{"compound": "TiO2 (anatase, 8 f.u.) with Ti partially replaced by 2 Ga and 1 Mo", "system": "lowest arrangement found, stress-free, space group Cm, the ideal anatase cell's axes a ≤ b, single domain at 0 K and fixed strain", "method": "PBEsol", "remark": "the same calculation in r2SCAN+rVV10 missed its lab check", "average static dielectric constant": 37.5, "static dielectric tensor component ε_aa": 43.5, "b-axis static dielectric constant": 46.1, "static k value in the c direction": 22.8}